Simulation summary

formula	symmetry	case	functional	result	experiment
monoclinic Ge2TeSe	Pm	-	r2SCAN+rVV10	density 5.73 g/cm³; energy above competing phases 58 meV/atom; cohesive energy 3.43 eV/atom	-
triclinic Mg8Hg3RhS12	P1	-	DFT-r2SCAN	density 3.81 g/cm³; energy above competing phases 117 meV/atom; cohesive energy 3.45 eV/atom	-
Ti2TaTl	P4/mmm	-	DFT-r2SCAN	density 10.76 g/cm³; energy above competing phases 15 meV/atom; cohesive energy 4.89 eV/atom; states at Fermi level 0.74 per eV per atom	-
trigonal FeCo3Al2	P-3m1	-	DFT-r2SCAN	density 7.02 g/cm³; energy above competing phases 26 meV/atom; cohesive energy 4.75 eV/atom; states at Fermi level 0.34 per eV per atom	-
Mg3Cd2Te5	R3m	-	r2SCAN+rVV10	density 4.58 g/cm³; energy above competing phases 2 meV/atom; cohesive energy 2.89 eV/atom	-
P2Te2O9	Cc	-	r2SCAN+rVV10	density 4.58 g/cm³; energy above competing phases -24 meV/atom; cohesive energy 4.69 eV/atom	-
triclinic Dy30O43(SO2)	P-1	ISPIN = 1	DFT-r2SCAN	density 8.93 g/cm³	-
rhombohedral Sr3Fe2(SeO3)6	R-3c	-	r2SCAN+U	density 4.26 g/cm³; energy above competing phases -25 meV/atom	-
orthorhombic CaRh2O4	Pnma	-	DFT-r2SCAN	density 6.79 g/cm³; energy above competing phases -45 meV/atom; cohesive energy 5.14 eV/atom	-
tetragonal AgZn6InTe8	P-42m	-	r2SCAN+rVV10	density 5.78 g/cm³; energy above competing phases 9 meV/atom; cohesive energy 2.72 eV/atom	-
rhombohedral LiSc2O	R-3m	-	DFT-r2SCAN	density 2.74 g/cm³; energy above competing phases 158 meV/atom; cohesive energy 4.58 eV/atom; states at Fermi level 0.35 per eV per atom	-
tetragonal CaTiN2	P4/nmm	-	DFT-r2SCAN	density 3.58 g/cm³; energy above competing phases -91 meV/atom; cohesive energy 5.72 eV/atom	-
trigonal FePd2	P-3m1	-	DFT-r2SCAN	density 10.47 g/cm³; energy above competing phases 52 meV/atom; cohesive energy 4.40 eV/atom; states at Fermi level 0.64 per eV per atom	-
SrTh2As3	Immm	-	r2SCAN+rVV10	density 7.66 g/cm³; energy above competing phases 10 meV/atom; cohesive energy 5.57 eV/atom; states at Fermi level 0.36 per eV per atom	-
Ba2CuO2Br2	I4/mmm	-	r2SCAN+rVV10	density 5.88 g/cm³; energy above competing phases 10 meV/atom; cohesive energy 4.66 eV/atom	-
orthorhombic Sc2NiSi3	Pmmn	-	DFT-r2SCAN	density 4.07 g/cm³; energy above competing phases 7 meV/atom; cohesive energy 5.24 eV/atom; states at Fermi level 0.34 per eV per atom	-
PbZrO3	Amm2	-	r2SCAN+rVV10	density 7.92 g/cm³; energy above competing phases 37 meV/atom; cohesive energy 6.28 eV/atom	PbZrO3 (Pbam): density 8.3 g/cm³
BaMg2Si2O7	Cmcm	-	r2SCAN+rVV10	density 3.53 g/cm³; energy above competing phases 22 meV/atom; cohesive energy 6.13 eV/atom	-
tetragonal TaPd	P4/nmm	-	DFT-r2SCAN	density 14.57 g/cm³; energy above competing phases -11 meV/atom; cohesive energy 6.37 eV/atom; states at Fermi level 0.48 per eV per atom	-
monoclinic HeSc18Si54	Pm	ISPIN = 1	DFT-r2SCAN	density 3.18 g/cm³; cohesive energy 4.74 eV/atom; states at Fermi level 0.293 per eV per atom	-
monoclinic Ca2Rh2Sb	C2/c	-	DFT-r2SCAN	density 6.18 g/cm³; energy above competing phases 48 meV/atom; cohesive energy 4.28 eV/atom; states at Fermi level 0.25 per eV per atom	-
tetragonal Sr3MgTe4	P4/mmm	-	r2SCAN+rVV10	density 4.78 g/cm³; energy above competing phases 78 meV/atom; cohesive energy 3.92 eV/atom	-
SnTa2O6	Pnma	-	DFT-r2SCAN	density 7.73 g/cm³; energy above competing phases 55 meV/atom; cohesive energy 6.71 eV/atom	-
orthorhombic BaAl4Se7	Pmn21	-	DFT-r2SCAN	density 4.14 g/cm³; energy above competing phases 16 meV/atom; cohesive energy 4.14 eV/atom	-